First-principles data

At the DD-RSH-CAM level, Se incorporated on the N sublattice (SeN) (site 3 of 3) in orthorhombic Mg2LaNbN4 (Pmn2_1, orthorhombic) (1 of 16 replaced) shows a computed largest Eg near the Fermi energy of 1.732 eV, a computed HOMO-LUMO energy gap ΔEHL of 1.342 eV, a net magnetic moment of the simulation cell (spin only) of 1 Bohr magnetons and a maximum atom-resolved spin moment of 0.267 Bohr magnetons.
Experimentally, CdIn2Se4 (α, P-42m) has a band gap of 1.55 eV (indirect, photoconductivity). According to rVV10, orthorhombic CdIn2Se4 (Fmm2, orthorhombic) has a computed largest Eg near the Fermi energy of 0.655 eV and a computed HOMO-LUMO energy gap ΔEHL of 0.655 eV.
At the HSE06 level, Tl incorporated on the Ga sublattice (TlGa) in tetragonal Zr2Pt2GaBi (I-42d, tetragonal) (1 of 4 replaced) shows a computed largest Eg near the Fermi energy of 1.229 eV and a computed HOMO-LUMO energy gap ΔEHL of 1.229 eV.
According to HISS, a neutral Li vacancy (VLi) (site 2 of 2) in triclinic LiFeO3 (P1, triclinic) (30-site supercell) (remark: not the ground state; doubtful) has a computed largest Eg near the Fermi energy of 1.697 eV.
Measurements on Mg2Ge (Fm-3m) find a band gap of 0.54 eV (antifluorite, 298 K, indirect). According to vdW-DF, cubic Mg2Ge has a computed largest Eg near the Fermi energy of 0.524 eV and a computed HOMO-LUMO energy gap ΔEHL of 0.524 eV.
According to r²SCAN0, monoclinic Ra3Mg2Sb4 (C2/m, monoclinic) (remark: doubtful) has a computed largest Eg near the Fermi energy of 0.799 eV and a computed HOMO-LUMO energy gap ΔEHL of 0.799 eV.
At the TM level, monoclinic Ca5MgS6 (C2/m, monoclinic) shows a computed largest Eg near the Fermi energy of 2.563 eV and a computed HOMO-LUMO energy gap ΔEHL of 2.563 eV.
At the TASK level, a neutral As interstitial in Al4AsSb3 (I-42m) (32-atom cell) shows a computed largest Eg near the Fermi energy of 1.150 eV and a computed HOMO-LUMO energy gap ΔEHL of 0.000 eV.
At the r2SCAN level, a neutral Al interstitial in Ga3Al3PAs5 (Pm) (24-atom cell) shows a computed largest Eg near the Fermi energy of 0.645 eV and a computed HOMO-LUMO energy gap ΔEHL of 0.000 eV.
At the PBEsol+D3(BJ) level, Sn incorporated on the Al sublattice (SnAl) in tetragonal Al2CS (P-4m2, tetragonal) (1 of 16 replaced) shows a computed largest Eg near the Fermi energy of 0.207 eV and a computed HOMO-LUMO energy gap ΔEHL of 0.000 eV.
According to r2SCAN, Hg substituting for Au in CsAuZnTe2 (Cmme) (25% Hg) has a computed largest Eg near the Fermi energy of 0.852 eV and a computed HOMO-LUMO energy gap ΔEHL of 0.000 eV.
At the r2SCAN level, a neutral Se vacancy (VSe) (site 5 of 5) in trigonal Pb4Sn2Se5Te (P3m1, trigonal) (36-site supercell) shows a computed largest Eg near the Fermi energy of 0.237 eV and a computed HOMO-LUMO energy gap ΔEHL of 0.153 eV.
At the r2SCAN level, CsNa2H3 (Immm) shows a computed largest Eg near the Fermi energy of 3.422 eV and a computed HOMO-LUMO energy gap ΔEHL of 3.422 eV.
At the vdW-DF2 level, rhombohedral MgZn2WO6 (R3, rhombohedral) shows a computed largest Eg near the Fermi energy of 2.722 eV and a computed HOMO-LUMO energy gap ΔEHL of 2.722 eV.
According to HSE06, a neutral Sb vacancy (VSb) (3-fold site) in triclinic KSb2Se4 (P-1, triclinic) (28-site supercell) has a computed largest Eg near the Fermi energy of 1.296 eV and a computed HOMO-LUMO energy gap ΔEHL of 0.000 eV.
According to HSE06, a neutral Te vacancy (VTe) (site 6 of 7) in rhombohedral Zn8STe7 (R3m, rhombohedral) (48-site supercell) (remark: doubtful: the cells may differ in a second way, such as a distortion that only some of them made, so their differences needn't come from the stated change) has a computed largest Eg near the Fermi energy of 1.611 eV and a computed HOMO-LUMO energy gap ΔEHL of 1.611 eV.
According to HSE06, a neutral Zn self-interstitial (Zn_i) in hexagonal Zn3S2Se (P6_3mc, hexagonal) (48-site supercell) has a computed largest Eg near the Fermi energy of 0.941 eV and a computed HOMO-LUMO energy gap ΔEHL of 0.750 eV.
According to PBE0@PBE, a neutral Zr-on-Hf antisite (ZrHf) in tetragonal HfZrO4 (I4_1/a, tetragonal) (24-site supercell) has a computed largest Eg near the Fermi energy of 6.925 eV and a computed HOMO-LUMO energy gap ΔEHL of 6.925 eV.
According to HSE06, tetragonal YGe2TaO8 (I-4, tetragonal) has a computed largest Eg near the Fermi energy of 5.127 eV and a computed HOMO-LUMO energy gap ΔEHL of 5.127 eV.
In the lab, undoped Sc2O3 (Ia-3) shows a band gap of 5.9 eV (single crystal). According to HSE06, Na substituting for Sc (site 3 of 3) in B-type Sc2O3 (C2/m) (1 in 12) (remark: doubtful: a hybrid seldom loses a moment, so this one has probably kept a false state from its start) has a computed largest Eg near the Fermi energy of 2.944 eV, a computed HOMO-LUMO energy gap ΔEHL of 1.530 eV, a net magnetic moment of the simulation cell (spin only) of 0.001 Bohr magnetons and a maximum atom-resolved spin moment of 0.667 Bohr magnetons.
At the HSE06 level, a neutral Sn vacancy (site 1 of 2) in Pb4Sn3Te7 (P-1) (28-atom cell) shows a computed largest Eg near the Fermi energy of 0.723 eV and a computed HOMO-LUMO energy gap ΔEHL of 0.000 eV.
According to HSE06, SnGeSi10 (Pmm2) has a computed largest Eg near the Fermi energy of 0.800 eV and a computed HOMO-LUMO energy gap ΔEHL of 0.800 eV.
According to SCAN+rVV10, CuBC4N4 (P-43m) has a computed largest Eg near the Fermi energy of 3.473 eV and a computed HOMO-LUMO energy gap ΔEHL of 3.473 eV.
At the r²SCAN+rVV10 level, a neutral As-on-In antisite (AsIn) in rhombohedral InGa3P3As (R3m, rhombohedral) (32-site supercell) shows a computed largest Eg near the Fermi energy of 0.411 eV and a computed HOMO-LUMO energy gap ΔEHL of 0.411 eV.